* TiSi2 (Fddd), Cl trapped at a vacancy of Ti, Cl next to 4 Ti and 6 Si, one Si atom moved from its own site to a site of Ti: r2SCAN nearest Cl–Ti separation 2.44 angstrom, nearest Cl–Si separation 2.74 angstrom, d(Cl–V_Si) with the vacancy at the nearest ideal Si site 0.09 angstrom